With r2SCAN molecular dynamics, we obtain for the recoil ejection of Cl from the surface of GaN(0001) with an Cl to top-Ga ratio of 3:4 (outward normal impulse on the chlorine atom, bound to the surface via 2 gallium neighbors and recessed 0.24 Å from the highest atom, recoil energy 4.682 eV, one trajectory in a 1.05 nm² cell at 0 K) (remark: the fragment may still share charge with the slab where its flight was stopped) a magnetic moment within the Cl's atomic spheres (at 10.36 fs) of 0.00 μB, a magnetic moment within the Cl's atomic spheres (at 22.76 fs) of 0.00 μB, a magnetic moment within the Cl's atomic spheres (at 37.51 fs) of 0.00 μB, a magnetic moment within the Cl's atomic spheres (at 54.27 fs) of 0.00 μB, a magnetic moment within the Cl's atomic spheres (at 71.11 fs) of 0.26 μB and a magnetic moment within the Cl's atomic spheres (at 93.56 fs) of 0.33 μB.